Computed values

We ran PET-OMat-S (machine-learned potential) on the (101̄1) face of Ir-Pd compound IrPd (R3̄m) (slab thickness = 4.8 Å) and found that its γ_surf is 1.85 J m-2.
When the (0001) face of rhombohedral Bi (R3̄m) (slab thickness = 3.9 Å) is calculated with r²SCAN+D4, the γ_surf is 0.23 J m-2. Measurements on Bi (phase not stated) find a mean surface energy of 0.55 J/m² (523 K, approximate value).
We ran PBE on the (001) face of fcc Ni (slab thickness = 6.9 Å) (remark: doubtful: it includes the strain energy of another functional's geometry) and found that its γ_surf is 2.24 J m-2. Measurements on Ni (Fm-3m) find a mean surface energy of 1.82 J/m².
When the (001) surface of monoclinic ZrO2 (P21/c) (5.2 Å film) is calculated with PBEsol, the γ_surf is 1.32 J m-2. Experiment gives ZrO2 (monoclinic, P21/c) a mean surface energy of 2.9 J/m² (surface enthalpy, hydrated surface, averaged over facets, calorimetry on nanoparticles).